Crystal  Case  Theory  Remark  Largest depth attained by Cl along the inward normal from the uppermost host atom (negative above it) [Å]  Distance of closest approach between the projectile and any B atom [Å]  Distance of closest approach between the projectile and any N atom [Å]  max. recoil KE of any B slab atom [eV]  max. recoil KE of any N slab atom [eV]
free-standing single-layer hexagonal BN  one impact of a neutral 25 eV Cl atom, incident along the normal, on a line that passes 0.71 Å from B at the top and 0.73 Å from N at the top, slab at 0 K  r2SCAN molecular dynamics  one trajectory, not a mean  -0.18  1.38  1.53  4.71  8.45